Ru2CuAl (space group Pmmm), in the Pt2CuAl lattice | PBEsol+DMFT | largest screened d-shell local moment in the paramagnetic phase 0.367 μB | highest instantaneous on-site magnetic moment of the d electrons 1.559 μB | m*/m_band 1.385
In2MnCdF6 (space group Fm-3m) | PBEsol+DMFT (remark: not the ground state) | largest screened d-shell local moment in the paramagnetic phase 4.900 μB | highest instantaneous on-site magnetic moment of the d electrons 4.910 μB